Calculated properties

Formula, System, Functional, Remark, "log10 of the equilibrium fractional coverage by the intact molecule at 400 °C, ignoring reactions"
amorphous SiO2 with 4.1 OH per nm², "MoOCl4 adsorbed on a full inhibitor layer of (dimethylamino)trimethylsilane (bound by SiMe3(NMe2) + H* → SiC3H9* + C2H7N; 2.8 per nm²), less one molecule per cell,, 1.45 nm² cell, gas at 10 Pa", transition-state theory on r2SCAN+rVV10, not checked against measurements; one patch of a glass that a learned potential made; the slab has a lower form; with estimated vibrations, -8.9